Simulation summary

HSE predicts that Ni substituting for Y in bixbyite yttria (Y site, CN = 6 (O), d_avg = 2.28 Å, M = 1 μB (q = +2), 0 μB (q = +1), metastable at q = +2) (remark: the same atoms are lower as another defect; the host also self-traps holes; such energies were too low in their lab check) has a vertical photoionization energy for hole emission from charge state +2 of 1.64 eV.
r²SCAN with semicore states predicts that a Zn atom (bonded to 4 O at 1.97 to 2.09 Å) in amorphous indium gallium zinc oxide with an atomic ratio of In:Ga:Zn = 1:3:6 (quenched sample no. 7, free of defects) (remark: such values missed their lab check; a learned potential made the glass) has a zinc-67 quadrupolar coupling C_Q of 25.5 MHz.
HSE06 ΔSCF gives a Ga atom (bonded to 2 O at 1.87 to 2.07 Å and 2 N at 1.96 to 1.97 Å; 2.6 Å from the defect's centre; 0.5 Å into the GaN from the interface at the Ga face (0001) of GaN) at an N vacancy with added 2 F (charge +1; 1.1 Å into the GaN from the interface at the Ga face (0001) of GaN) in a stack of Al2O3/GaN(0001) (remark: atoms' shifts narrowly missed their lab check; one small model of the interface; the glass has partly ordered; includes a wider rearrangement of the stack) a Ga 2p binding energy shift referenced to the average in the interior of defect-free GaN of 1.24 eV.
rev-vdW-DF2 predicts that SiH3SiH2 adsorbed on Ni/Si-terminated NiSi(111) precovered with 1.9 (EtCp) per nm² (1.54 nm² surface supercell) has a shortest adsorbate-surface Si-Si bond length of 2.37 Å, a d_max(Si-H) within the adsorbate of 1.51 Å and a d_Si–Si of the adsorbed species of 2.36 Å.